DFT results

DFT-r2SCAN run on Mn substituting for Al at the Σ3 (111)[1-10] symmetric tilt grain boundary in CsCl-type NiAl, number of solute atoms per unit GB area = 1.76 nm⁻² (remark: not checked against measurements) finished: segregation energy from the same sort of site in bulk NiAl (negative if bound) (most stable site) = -0.13 eV